Simulation summary

a free-standing (112) film of 8 cation layers cut from tetragonal (P42/nmc) ZrO2, indexed on a 3.6 × 3.6 × 5.2 Å cell, with 3 HCl taken up on each face per 37 Å² cell by one-shot HSE06 on r2SCAN+rVV10 orbitals and geometries (remark: not checked against measurements; it may have no barrier to the lower form; only metastable) => surface energy (mean of both faces, relative to the crystal and free HCl at 0 K) -0.32 J/m2, energy relative to the bulk monoclinic (P21/c) phase and free HCl at 0 K 5.7 meV per cation, energy change from the bare film (per HCl taken up, negative if favorable) -1.478 eV
(001)-oriented freestanding β-Ga2O3 (C2/m) film 6 cation layers thick, 2×1 slab supercell, top and bottom each binding 1 NH3 per 37 Å² cell, (hkl) in the 12.2 × 3.0 × 5.8 Å setting by LDA on r2SCAN+rVV10 geometries (remark: not checked against measurements) => surface energy (mean of both faces, relative to the crystal and free NH3 at 0 K) 0.55 J/m2, energy relative to the bulk β (C2/m) phase and free NH3 at 0 K 105.9 meV per cation, energy change from the bare film (per NH3 taken up, negative if favorable) -2.676 eV
I41/amd TiO2 (anatase) as a freestanding (001) slab 6 cation layers thick, cell: 2×2, cell area: 57 Å², NH3 uptake: 3 per face per cell by r2SCAN on r2SCAN+rVV10 geometries (remark: not checked against measurements) => surface energy (mean of both faces, relative to the crystal and free NH3 at 0 K) 0.47 J/m2, energy change from the bare film (per NH3 taken up, negative if favorable) -0.843 eV
slab model of the tetragonal HfO2 (110) surface (P42/nmc, free-standing, 6 cation layers), indexing cell: 3.6 × 3.6 × 5.2 Å, surface substitution: 3 O by 2 N, substitutions per face: 1 per 26 Å² cell by HSE06 on r2SCAN+rVV10 geometries (remark: not checked against measurements; it may have no barrier to the lower form; only metastable) => surface energy (mean of both faces, relative to the crystal and free NH3 and H2O at 0 K) 4.50 J/m2, energy relative to the bulk monoclinic (P21/c) phase and free NH3 and H2O at 0 K 1370.4 meV per cation, magnitude of the difference between its faces' vacuum levels 0.01 eV
(750) Ta surface [No. 229], miscut from (110), without reconstruction by GGA-PBEsol (remark: not checked against measurements) => surface energy 2.72 J/m2 [experiment: Ta (bcc, Im-3m): mean surface energy = 2.8 J/m²]
(211) Al3Ta surface [No. 139], outer planes as cut: Al/Al/Al/Ta at depths of 0.0/0.4/0.8/1.3 Å, axes: 3.8 × 3.8 × 8.6 Å by rev-vdW-DF2 (remark: not checked against measurements) => surface energy (at mid-range chemical potentials) 1.77 J/m2, surface energy (Al-poor limit) 1.89 J/m2, surface energy (Al-rich limit) 1.66 J/m2
RuAl [Pm-3m], (401) surface, unreconstructed, vicinal to Al-ended (100), second lowest-energy edge termination in PBEsol at midway chemical potentials, whose least coordinated atom is Al with 8 neighbours, with 0.5 fewer Al atoms per period than the crystal and its terraces would have by RPBE on rescaled PBEsol geometries (remark: not checked against measurements) => surface energy (chemical potentials midway between the pure elements' limits) 1.52 J/m2
freestanding (11-20)-oriented film of wurtzite ZnO (P63mc, 10 cation layers thick), each face with 1 extra O in peroxide form per 29 Å² surface cell by r2SCAN on r2SCAN+rVV10 geometries (remark: not checked against measurements) => surface energy (mean of both faces, relative to the crystal and free O2 at 0 K) 1.69 J/m2, energy relative to the bulk wurtzite (P63mc) phase and free O2 at 0 K 306.9 meV per cation, energy change from the bare film (per O added as a peroxide, taking up O2, negative if favorable) 0.953 eV, magnitude of the difference between its faces' vacuum levels 0.00 eV
a free-standing (100) film of 8 cation layers cut from polar orthorhombic (Pca21) Hf0.5Zr0.5O2, polar axis c, Hf and Zr in alternate planes, with 2 × (O replaced by 2 F) on each face per 26 Å² cell by PBEsol on r2SCAN+rVV10 geometries (remark: not checked against measurements) => surface energy (mean of both faces, relative to the crystal and free HF and H2O at 0 K) -1.03 J/m2, energy relative to the bulk monoclinic (P21/c) phase and free HF and H2O at 0 K -148.9 meV per cation, energy of the crystal that it was cut from relative to the bulk monoclinic (P21/c) phase 55.2 meV per cation, energy change from the bare film (per O replaced by 2 F, taking up HF and giving off H2O, negative if favorable) -2.050 eV, vacuum level at the polarization's positive face minus that at its negative face -0.16 eV
freestanding (10-10)-oriented film of wurtzite GaN (P63mc, 8 cation layers thick), without adsorbed species by one-shot HSE06 on r2SCAN+rVV10 orbitals and geometries (remark: not checked against measurements) => surface energy (mean of both faces) 1.79 J/m2, energy relative to the bulk wurtzite (P63mc) phase 230.9 meV per cation
(310) CuAl surface [No. 12], outer planes as cut: Cu/Cu/Al/Cu at depths of 0.0/0.3/0.5/0.8 Å, axes: 12.1 × 4.1 × 6.9 Å by RPBE//rev-vdW-DF2 (remark: not checked against measurements) => surface energy (at mid-range chemical potentials) 1.44 J/m2
a free-standing (100) film of 6 cation layers cut from θ (C2/m) Al2O3, indexed on a 11.8 × 2.9 × 5.6 Å cell, 2×1 cell, with 3 H2O taken up on each face per 33 Å² cell by r2SCAN+rVV10 (remark: this method missed its lab check) => surface energy (mean of both faces, relative to the crystal and free H2O at 0 K) -0.30 J/m2, energy change from the bare film (per H2O taken up, negative if favorable) -0.882 eV